Calculated properties

Compound & Space group & Method & Remark & Energy of formation [eV per atom] \\
\hline
Rb2TaNbO6 & Amm2 & SOGGA & doubtful: it includes the strain energy of another functional's geometry & -2.57 \\
Ti2HgI2Br2 & C2/m & r²SCAN+rVV10 & doubtful: it includes the strain energy of another functional's geometry & -1.06 \\
Sr2Cd3O5 & Cmmm & BEEF-vdW & - & -1.62 \\
CsZnInF6 & P312 & SevenNet-l3i5 (machine-learned potential) & - & -2.61 \\
Al5P2As2Sb & R3m & PBEsol & - & -0.39 \\
TiNb3S5Se3 & P3m1 & PBEsol & doubtful: it includes the strain energy of another functional's geometry & -1.09 \\
Ge3Ga3Sb3SeS2 & P31m & PBEsol+D3(BJ) & doubtful: it relaxed to a cell whose proportions differ from the given one's by over 8% & -0.21 \\
LaAuSi2 & R-3m & r²SCAN+rVV10 & doubtful: it includes the strain energy of another functional's geometry & -0.55 \\
Hg2Te2SeS3 & Cm & rVV10 & - & -0.10 \\
Au3Al2 & I4/mmm & r²SCAN & - & -0.30 \\
HfTiSn2C4 & P3m1 & PBEsol & - & 0.34 \\
Rh5Pt & P4/mmm & r²SCAN & - & -0.01 \\